- ZnAlAsS [R3m], absolute temperature 600 K: r²SCAN frequency ω at which the normalized cumulative κ_L reaches 50% 53 cm^-1, frequency ω at which the normalized cumulative κ_L reaches 90% 114 cm^-1
- c-Zr3N4 [I-43d]: HSE06+SOC intrinsic Seebeck coefficient at 900 K -288 μV/K
- Ti4TaN4 [I4/m]: r²SCAN percentage change in lattice constant a for a volume change of 1% 0.31, per cent change in c-axis length for a unit-cell volume change of 1 per cent 0.39
- CuMgRhO4 [Imma]: r²SCAN Cu RMS displacement per axis at 0 K 0.036 Å, Mg RMS displacement per axis at 0 K 0.050 Å, Rh RMS displacement per axis at 0 K 0.029 Å, O RMS displacement per axis at 0 K 0.053 Å
- Sr3Ga2O6 [I4/mmm]: r²SCAN phonon contribution to the Helmholtz free energy (T = 50 K) 54 meV atom⁻¹, phonon contribution to the Helmholtz free energy (T = 100 K) 52 meV atom⁻¹, phonon contribution to the Helmholtz free energy (T = 200 K) 41 meV atom⁻¹, phonon contribution to the Helmholtz free energy (T = 298 K) 21 meV atom⁻¹, phonon contribution to the Helmholtz free energy (T = 600 K) -78 meV atom⁻¹, phonon contribution to the Helmholtz free energy (T = 1000 K) -267 meV atom⁻¹
- β-MnB4O7, absolute temperature 600 K: r2SCAN+U intragrain lattice thermal conductivity along a for a grain size of 100 nm 7.4 W/m-K, lattice contribution to the thermal conductivity along b within one grain of size 100 nm 6.9 W/m-K, lattice contribution to the thermal conductivity along c within one grain of size 100 nm 8.1 W/m-K
- Zr3RhIrIn3 [P-6]: PBEsol+SOC ω_p 3.1 eV, root-mean-square Fermi velocity 0.43 ×10⁶ m/s, ħω_ln 14 meV, ħω̄_2 16 meV, λ⟨ω²⟩ 77 meV², median phonon energy weighted by α²F(ω)/ω 14 meV
- TlAsF6 [R-3], conduction electrons: r2SCAN+SOC absolute Seebeck coefficient S(T = 600 K) at doping level N = 1e+18 cm⁻³ -673 μV/K, absolute Seebeck coefficient S(T = 600 K) at doping level N = 1e+19 cm⁻³ -475 μV/K, absolute Seebeck coefficient S(T = 600 K) at doping level N = 1e+20 cm⁻³ -280 μV/K, absolute Seebeck coefficient S(T = 600 K) at doping level N = 1e+21 cm⁻³ -113 μV/K
- Hf2FePdSb2 [I-42d]: r2SCAN+SOC (remark: The undoped crystal's own electrons and holes change the coefficient by 10 μV/K or more up to 10¹⁹ per cm³ at 900 K, and the second set's often at heavier doping and lower temperature too. Those values hang on the gap, and on giving electrons and holes the same relaxation time. HSE06 gives these bands a gap of 1.20 eV) intrinsic carrier density at 600 K 3.7e+16 cm⁻³, intrinsic carrier density at 900 K 1.6e+18 cm⁻³
- RbK2Gd(PO4)2 [P-3m1]: r²SCAN (remark: has imaginary modes) lowest phonon frequency ω_min (imaginary shown as negative) -48 cm^-1, upper limit of the phonon spectrum 1198 cm^-1, frequency of the highest longitudinal optical (LO) mode at the Γ point 1194 cm^-1
- Ru [P63/mmc]: r²SCAN electrical resistivity at 300 K 15 micro-ohm cm [experimental value: Ru (hcp, P63/mmc): resistivity 7.4 μΩ cm (293 K)]
- Ba4Ti3O10 [Fmm2]: r²SCAN (remark: signs depend on the cell's orientation) d33 (SHG) 12.9 pm/V, d32 (SHG) 6.56 pm/V, d31 (SHG) 2.91 pm/V
- CaLaBiTe [R3m], hole-type charge carriers: r2SCAN+SOC (remark: The undoped crystal's own electrons and holes change the coefficient by 10 μV/K or more up to 10¹⁹ per cm³ at 300 K, up to 10¹⁹ at 600 K and up to 10²⁰ at 900 K, and the second set's often at heavier doping and lower temperature too. Those values, of which some even have their sign reversed, hang on the gap, and on giving electrons and holes the same relaxation time. r2SCAN usually makes a gap too narrow. HSE06 gives these bands a gap of 0.14 eV) largest ratio of power factor to scattering time at 300 K with a thermopower of at least 100 μV/K in magnitude 3.0 ×10¹⁰ W/(m K² s)
- Dy2O2Te [I4/mmm], conduction electrons: HSE06 absolute Seebeck coefficient S(T = 900 K) at doping level N = 1e+18 cm⁻³ -708 μV/K, absolute Seebeck coefficient S(T = 900 K) at doping level N = 1e+19 cm⁻³ -510 μV/K, absolute Seebeck coefficient S(T = 900 K) at doping level N = 1e+20 cm⁻³ -311 μV/K, absolute Seebeck coefficient S(T = 900 K) at doping level N = 1e+21 cm⁻³ -114 μV/K
- LiHF2 [R-3m]: r²SCAN low-frequency dielectric constant 11
- BaLaGa3O7 [Cmm2]: r²SCAN u_rms(Ga) along a at 298 K 0.073 Å, root-mean-square displacement of gallium atoms along b at 298 K 0.076 Å, rms thermal displacement of Ga atoms parallel to c at 298 K 0.076 Å, u_rms(O) along a at 298 K 0.100 Å, root-mean-square displacement of oxygen atoms along b at 298 K 0.111 Å, rms thermal displacement of O atoms parallel to c at 298 K 0.090 Å
- SnB2O3F2 [P31m], absolute temperature 600 K: r2SCAN+rVV10 median group speed of heat-carrying modes in the direction of poorest heat conduction 2.8 km s⁻¹, median lifetime of phonons carrying heat along the worst-conducting direction 15 ps
- GaTiSbO6 [P42nm], at 600 K: r²SCAN frequency ω at which the normalized cumulative κ_L reaches 50% 87 cm^-1, frequency ω at which the normalized cumulative κ_L reaches 90% 246 cm^-1
- LaYS2F2 [P4mm]: r2SCAN+SOC intrinsic carrier density at 900 K 2.3e+15 cm⁻³
- ordered Mg0.5Cd0.5Se [I-42d]: r²SCAN (remark: signs depend on the cell's orientation) d14 (SHG) 12.7 pm/V
- Ba3VO6 [Cmc21]: r²SCAN cell volume per atom 20 Å^3/atom
- AgMgGaSe3 [Cm], conduction electrons: r2SCAN+SOC (remark: The undoped crystal's own electrons and holes change the coefficient by 10 μV/K or more up to 10¹⁸ per cm³ at 900 K, and the second set's often at heavier doping and lower temperature too. Those values hang on the gap, and on giving electrons and holes the same relaxation time. r2SCAN usually makes a gap too narrow. HSE06 gives these bands a gap of 1.30 eV) absolute Seebeck coefficient S(T = 600 K) at doping level N = 1e+18 cm⁻³ -352 μV/K, absolute Seebeck coefficient S(T = 600 K) at doping level N = 1e+19 cm⁻³ -171 μV/K, absolute Seebeck coefficient S(T = 600 K) at doping level N = 1e+20 cm⁻³ -66 μV/K
- Sr2Nb2O7 [C2/m]: r²SCAN c_V(298 K) 0.453 J/g·K
- Sr2Ti6O11N2 [Cm], electrons: r2SCAN+SOC absolute Seebeck coefficient S(T = 900 K) at doping level N = 1e+18 cm⁻³ -775 μV/K, absolute Seebeck coefficient S(T = 900 K) at doping level N = 1e+19 cm⁻³ -576 μV/K, absolute Seebeck coefficient S(T = 900 K) at doping level N = 1e+20 cm⁻³ -378 μV/K, absolute Seebeck coefficient S(T = 900 K) at doping level N = 1e+21 cm⁻³ -185 μV/K